Formula, Case, Method, Remark, Result
bare Cu(111) slab, "inhibitor layer of (dimethylamino)trimethylsilane (bound by SiMe3(NMe2) → SiC5H14N* + ½ H2), lateral cell area: 1.48 nm²", rev-vdW-DF2//r2SCAN+rVV10, r2SCAN+rVV10 missed its lab check on layers' densities and losses; this layer may not form, reaction energy per added molecule from 0 to 0.7 per nm² 0.21 eV; reaction energy per added molecule from 0.7 to 1.3 per nm² 0.31 eV; reaction energy per added molecule from 1.3 to 2 per nm² 0.23 eV
amorphous HfO2 with 6.7 OH per 100 Å² of surface, "inhibitor layer of benzotriazole (bound by benzotriazole + OH* → C6H4N3* + H2O), lateral cell area: 1.19 nm²", optB88-vdW//r2SCAN+rVV10, r2SCAN+rVV10 missed its lab check on layers' densities and losses; one patch of a glass that a learned potential made, reaction energy per added molecule from 0 to 0.8 per nm² -0.48 eV; reaction energy per added molecule from 0.8 to 1.7 per nm² -0.38 eV; reaction energy per added molecule from 1.7 to 2.5 per nm² -0.86 eV; reaction energy per added molecule from 2.5 to 3.3 per nm² -0.52 eV; reaction energy per added molecule from 3.3 to 4.2 per nm² -0.27 eV; reaction energy per added molecule from 4.2 to 5 per nm² 0.80 eV
methylated a-SiO2 (SiOCH model) with 2.8 Si-CH3 and 1.4 OH per nm², "inhibitor layer of butyltrihydroxysilane (bound by Si(nBu)(OH)3 → SiC4H11O3* + H*, opening a bond of the surface), lateral cell area: 1.45 nm²", r2SCAN+rVV10, this method missed its lab check on layers' densities and losses; one patch of a glass that a learned potential made; the slab may have a lower form, reaction energy per added molecule from 0 to 0.7 per nm² -1.63 eV; reaction energy per added molecule from 0.7 to 1.4 per nm² -1.92 eV; reaction energy per added molecule from 1.4 to 2.1 per nm² -1.58 eV; reaction energy per added molecule from 2.1 to 2.8 per nm² -1.50 eV